a-InGaZnO4 cooled at a rate of 270 × 10¹² K/s, O atom (bonded to 1 Ga and 3 Zn; 3.91 Å from the defect) at an O vacancy holding one H (charge +1; as H on metal; the missing O was bonded to 2 In, 1 Ga and 1 Zn; nearest metals In at 2.0 Å, Zn at 2.2 Å, In at 2.8 Å, Ga at 3.3 Å and Ga at 3.5 Å)
functional: HSE06 on r2SCAN geometries
remark: such values missed their lab check; a learned potential made the glass; includes a lasting rearrangement of the glass
oxygen-17 quadrupolar coupling C_Q: -3.83 MHz